Calculations on gaseous Ta(C8H16N2)(C5Me5)(NHtBu) (C8H16N2 has SMILES C=C([N-]C(C)C)[N-]C(C)C) (from the crystal with space group P21/c, 4 formula units per primitive cell) with rev-vdW-DF2 yield a dipole moment of 3.58 D, a mean Ta-N bond length of 2.035 Å and a mean Ta-C bond length of 2.438 Å.
Calculations on the oxidative addition (OA) saddle point of the gas-phase reaction Mo(CO)5 + H2S → MoH(SH)(CO)5 (singlet path) with ωB97X-D3(BJ) yield a S-H distance (breaking bond) of 1.99 Å, a S-H Mayer bond order (breaking bond) of 0.21, a Mo-S distance (forming bond) of 2.54 Å, a Mo-S Mayer bond order (forming bond) of 0.83, a Mo-H distance (forming bond) of 1.71 Å and a Mo-H Mayer bond order (forming bond) of 0.58.
Calculations on an In atom (neighbours O at 2.08, 2.12, 2.29 and 2.33 Å; nearest metal Ga at 3.09 Å; 3.02 Å from the defect) with the most spin in its sphere at an O vacancy holding one H (charge 0; as H on metal; the missing O was bonded to 1 In and 2 Ga; nearest metals Ga at 1.7 Å, Ga at 2.1 Å, In at 3.0 Å, Ga at 3.2 Å and Ga at 3.3 Å) in amorphous In-Ga-Zn oxide (In:Ga:Zn = 1:4:1) with LAK on r2SCAN geometries (remark: a learned potential made the glass; it may ionize in a larger cell; this form is never the stable one in HSE06) yield a net s spin on the atom (in its PAW sphere) of 0.236 electrons, a net p spin on the atom (in its PAW sphere) of 0.082 electrons and a net d spin on the atom (in its PAW sphere) of -0.003 electrons.
With r2SCAN + T-matrix and Boltzmann transport, we obtain for substitutional Cd on the Ga site in beta-gallium sesquioxide (octahedral Ga position, defect charge -1, N<sub>defect</sub> = 1 x 10^20 cm^-3, carrier scattering of phonons omitted) (remark: this method missed its lab check on dopants that give free carriers) a mean phonon-defect scattering rate from the mass change alone (1.5 THz) of 0.19 ns⁻¹, a mean phonon-defect scattering rate from the mass change alone (2 THz) of 0.81 ns⁻¹, a mean phonon-defect scattering rate from the mass change alone (3 THz) of 6.7 ns⁻¹, a mean phonon-defect scattering rate from the mass change alone (4 THz) of 21 ns⁻¹ and a mean phonon-defect scattering rate from the mass change alone (6 THz) of 13 ns⁻¹.
With HSE06 on r2SCAN geometries, we obtain for an O atom (bonded to 1 In and 3 Zn; 3.00 Å from the defect) at an O vacancy holding two H (charge +2; as one H on metal and a hydroxyl; the missing O was bonded to 1 In and 3 Zn; nearest metals Zn at 1.9 Å, Zn at 2.0 Å, In at 2.2 Å, Zn at 2.2 Å and Zn at 2.8 Å) in amorphous In-Zn oxide (In:Zn = 1:2) (remark: such values missed their lab check; a learned potential made the glass) a quadrupole coupling C_Q of ¹⁷O of -4.00 MHz.
With RPBE//rev-vdW-DF2, we obtain for the reaction AlH(N(CH3)3)* → Al(N(CH3)3)* + H* on Al/Cu-terminated η2-CuAl(001) (axes b < c < a) (remark: this method puts whole depositions too far uphill) a reaction energy (each species adsorbed separately) of 0.10 eV.
Calculations on one Ne atom in glassy Y<sub>2</sub>Si<sub>2</sub>O<sub>7</sub> (most stable site in a single supercell, center 2.56 Å from the nearest unperturbed host atom, shortest guest–host distance d(Ne–O) = 2.60 Å) with r2SCAN+rVV10 (remark: not checked against measurements; a learned potential made the glass) yield a solution energy (from the free gas, negative if bound) of -0.01 eV and a zero-point correction to the solution energy of 0.02 eV.
With r2SCAN, we obtain for a near-interface O vacancy plus H at the 4H-SiC(0001)/Al<sub>2</sub>O<sub>3</sub> interface (0.8 Å inside the amorphous Al<sub>2</sub>O<sub>3</sub> layer from interface 1, which it forms with the Si face ((0001)) of 4H-SiC) (remark: one site in one model; one charge is only metastable; the glass itself may hold the carrier; the passivant doesn't stay bonded at the defect; the same calculation in HSE06 missed its lab check) a transition level above valence band of 4H-SiC (+3/+1) of -0.22 eV and a transition level above valence band of 4H-SiC (+2/+1) of -0.80 eV.
Calculations on Ti<sub>5</sub>Si<sub>3</sub> (pentatitanium trisilicide) [P6<sub>3</sub>/mcm] (Mn<sub>5</sub>Si<sub>3</sub>-type phase, stretched in the [2-1-10] direction under uniaxial stress conditions) with r2SCAN (remark: run without spin, though a magnetic state lies lower at the highest stress) yield a transverse strain (along [0001], at 15% tensile strain) of -1.3 %, a transverse strain (along [0001], at 17.5% tensile strain) of -1.5 %, a transverse strain (along [0001], at 20% tensile strain) of -1.5 % and a transverse strain (along [0001], at 22.5% tensile strain) of -1.4 %.
With LAK ΔSCF on r2SCAN geometries, we obtain for an O atom (neighbours Ga at 1.84 Å (which has 4 O), Zn at 2.00 Å (4 O), In at 2.14 Å (6 O), In at 2.36 Å (6 O)) in amorphous In-Ga-Zn oxide (In:Ga:Zn = 2:1:3) (defect-free, quenched sample 5) (remark: not checked against measurements; a learned potential made the glass) a core-level O 1s binding-energy shift (relative to its element's mean in the defect-free film) of 0.32 eV.
With r2SCAN+rVV10 on rescaled r2SCAN geometries, we obtain for I trapped at a vacancy of Al in IrAl [Pm-3m] (remark: not checked against measurements; the real crystal is probably full of vacancies, unlike this ideal one; the small cell strains the interstitial, raising its energy) a log10 of the vacancies per host atom needed to trap half of the I (100 °C) of -98.1, a log10 of the vacancies per host atom needed to trap half of the I (400 °C) of -54.3 and a log10 of the vacancies per host atom needed to trap half of the I (800 °C) of -34.0.
Calculations on an O atom (bonded to C) of intact adsorbed CO on bare anatase TiO2(101) (coverage 0.86 per nm²) with r2SCAN ΔSCF on r2SCAN+rVV10 geometries (remark: not checked against measurements; less sure, as electrons probably drifted into a level that the hole pulls down) yield a core-level O 1s binding-energy shift (relative to O bonded to C in gaseous CO) of -1.41 eV and a final-state (screening) part of the O 1s shift (relative to O bonded to C in gaseous CO) of -2.46 eV.
Calculations on the In-Zn pair (In<sub>Si</sub>–Zn<sub>Si</sub>) in Si (elemental silicon) (N↑ − N↓ equivalent to 1 μB at q = 0 and 0 μB at q = -1) with HSE06 yield a transition level above valence band (0/-1) of 0.24 eV and a transition level below conduction band (0/-1) of 0.90 eV.
With r2SCAN+rVV10, we obtain for an orthorhombic (Pca2_1) Hf<sub>0.5</sub>Zr<sub>0.5</sub>O<sub>2</sub>(001) ferroelectric capacitor with Ti-terminated TiN(111) electrodes at zero bias (8 cation planes thick, ordered alloy, rock-salt TiN strained to fit the film, abrupt single-domain model, polarization counted from cubic fluorite, with Zr in place of all the outermost cations at its top interface, polarized toward the top interface) (remark: not checked against measurements; electrons in the film probably pin an interface's barrier; the reference film became distorted at an interface) a shift of the top interface's electron barrier from the stoichiometric interface's of -0.05 eV.
With r2SCAN+rVV10//rev-vdW-DF2, we obtain for the reaction Cl2* → 2 Cl* on Si-terminated C49-TiSi2(021) (axes a < c < b) (remark: the same calculation in rev-vdW-DF2 missed its lab check; no saddle, as the path falls straight to the products; a reactant or product has no intact minimum) an energy of the proposed path's top relative to the gas-phase reactant of -0.23 eV.
With rev-vdW-DF2, we obtain for a single Re_ad on clean Al<sub>2</sub>O<sub>3</sub>(0001) (α phase) (remark: the same calculation in r2SCAN+rVV10 missed its lab check on barriers) a hopping diffusion barrier in the easiest direction of 0.215 eV.
Calculations on an In atom (bonded to 5 O at 2.07 to 2.38 Å) in non-crystalline In<sub>2</sub>O<sub>3</sub> (melt-quench model no. 5, without defects) with LAK on r2SCAN geometries (remark: such values missed their lab check, which had only other elements; a learned potential made the glass) yield a quadrupole coupling C_Q of ¹¹⁵In of 282 MHz.
Calculations on Ge–Ge bond breaking in Ge(OH)<sub>3</sub>–GeH<sub>3</sub> by hydrolysis under acid (H<sub>3</sub>O⁺) in aqueous medium, a molecular model of germanium (3 additional explicit H₂O, etchant at 1 mol L⁻¹, associative reaction path) with ωB97M-V/SMD//B3LYP-D4 (remark: this method missed its lab check; the change with temperature is unreliable; probably too high, as the hydronium must stay beside the bond; ωB97M-V's barriers for Ge and SiGe are far above those from measured etch rates) yield a Gibbs energy barrier at 80 °C (largest rise from the reactants or any minimum reached first) of 220.7 kJ/mol, a log10 of the Eyring rate per bond in s⁻¹ (80 °C, 1 mol/L of etchant) of -19.8, a Gibbs energy barrier at 160 °C (largest rise from the reactants or any minimum reached first) of 239.0 kJ/mol and a log10 of the Eyring rate per bond in s⁻¹ (160 °C, 1 mol/L of etchant) of -15.9.
Calculations on wurtzite GaN co-doped with Ca (4.17% of cation sites) and Sn (4.17% of cation sites) (0 GPa, one Ga<sub>44</sub>Ca<sub>2</sub>Sn<sub>2</sub>N<sub>48</sub> quasirandom supercell, lowest of the unconstrained ferroelectric switching paths found, 48 formula units) with r2SCAN (remark: not checked against measurements) yield a switching barrier of 102.7 meV per formula unit.
With LAK on r2SCAN geometries, we obtain for an O atom (bonded to 1 In and 2 Ga at 1.87 to 2.09 Å) in a-InGaO (In:Ga = 3:1) (melt-quench model no. 6, without defects) (remark: such values missed their lab check; a learned potential made the glass) a quadrupole coupling C_Q of ¹⁷O of 5.21 MHz.
With HSE06, we obtain for oxygen vacancy near the interface of silicon (001) with HfO<sub>2</sub> (6.5 Å into the amorphous HfO2 from interface 1, the upper (001) face of Si against HfO2, total charge +2, reaction: H in the O vacancy + H on a nearby anion → the vacancy + H2) (remark: one path at one site in one model; the end was held apart, and is no minimum; the H2 is bound to the site; not checked against measurements) a reaction energy (final less initial state) of 1.10 eV.
Calculations on V [Im-3m] (in tension along [100], other stresses relaxed) with RPBE yield a true tensile stress (at 1% tensile strain) of 1.55 GPa, a true tensile stress (at 2.5% tensile strain) of 3.78 GPa and a true tensile stress (at 5% tensile strain) of 7.20 GPa.
With DD-r2SCAN, we obtain for a vacancy of O next to interstitial H in monoclinic HfO2 [P21/c] (on the O site with 4 Hf neighbours at a mean 2.20 Å, net spin 0 μB at charge -1 and 1 μB at charge -2) a mass-weighted displacement ΔQ between the charge states (-1/-2) of 2.27 amu^½ Å and a largest displacement of an atom between the charge states (-1/-2) of 0.11 Å.
Calculations on N on O's site next to Y on Hf's site in HfSiO4 [I41/amd] (in its lowest form at each charge) with HSE06 (remark: the pair may not be bound; not checked against measurements) yield a transition level above valence band (0/-1) of 2.01 eV, a pressure coefficient of the transition level's height above the valence band (0/-1) of 1 meV/GPa and a pressure coefficient of the transition level's depth below the conduction band (0/-1) of 23 meV/GPa.